Simulation summary

Formula & Symmetry & Case & Method & Remark & net magnetization [μ_B/atom] & expt. \\
\hline
NaFeRhF6 & P4_2nm, tetragonal & - & PBE+U & - & 0.4 & - \\
SrMnSi2 & I4/mmm, tetragonal & - & DFT (LDA) & - & 0.5 & - \\
Na2Fe2F7 & Imm2, orthorhombic & - & DFT-r2SCAN & - & 0.0 & Na2Fe2F7 (phase not stated): saturation moment per atom 0.0682 μB (spontaneous moment, extrapolated to 0 K, magnetisation) \\
silver chromium disulfide & R3m, rhombohedral & - & HSE03 & - & 0.8 & - \\
Fe2Pt3Ni3 & P4mm, tetragonal & ε_biax = +1.5% in the (001) plane & DFT-PBEsol & - & 1.1 & - \\
CoCu & Pmmn, orthorhombic & at the lattice parameters of PtCu & DFT-PBE & - & 0.9 & - \\
RuCoNi & I4mm, tetragonal & - & DFT-r2SCAN & - & 1.0 & - \\
ordered FeS0.5Se0.5 & P2_1/m, monoclinic & - & DFT-r2SCAN & - & 0.0 & - \\
Y2Ti2O3S3 & P-4m2, tetragonal & - & DFT-PBE & - & 0.1 & - \\
RbVCl3 & P6_3/mmc, hexagonal & - & DFT-r2SCAN & - & 0.6 & - \\
MnPtPdNi & Pmmm, orthorhombic & strained +5.4% in shear between [001] and [100] & TPSS & - & 1.2 & - \\
Fe2RhNi & P4/mmm & - & DFT-PBE & - & 1.9 & - \\
ordered Na0.75Li0.25FeSe2 & P1, triclinic & - & DFT-PBE & - & 0.0 & - \\
HfWFe2 & Pmmm, orthorhombic & at the lattice parameters of HfWRu2 & WC & - & 0.6 & - \\
cubic rubidium nickel fluoride & - & - & MS2 & - & 0.0 & RbNiF3 (6H hexagonal perovskite, P63/mmc): saturation moment per atom 0.152 μB (4.2 K) \\
LiMn2Se4 & Fd-3m, cubic & - & rSCAN & - & 1.0 & - \\
Fe7Co4Ni3 & Pm, monoclinic & - & DFT-PBE & - & 1.9 & - \\
hexagonal strontium manganite & P6_3/mmc, hexagonal & +1.6% strain applied along the [1-100] axis & DFT-PBEsol & not the ground state & 0.6 & - \\
L12 trinickel aluminide & - & at a pressure of 8 GPa & DFT-PBE & - & 0.2 & Ni3Al (L12, Pm-3m) at ambient pressure: saturation moment per atom 0.0575 μB \\
CuZnSn2O6 & R3, rhombohedral & - & DFT-r2SCAN & - & 0.1 & - \\
VCo2Ni13Ga4 & P4/mmm, tetragonal & - & DFT-PBE & - & 0.2 & - \\
LiAuReCl6 & R3, rhombohedral & - & rev-vdW-DF2 & - & 0.3 & - \\
WCrO4 & Cmmm, orthorhombic & - & DFT-PBEsol & - & 0.0 & - \\
manganese(III) chloride & - & freestanding sheet & DFT-r2SCAN & - & 0.2 & - \\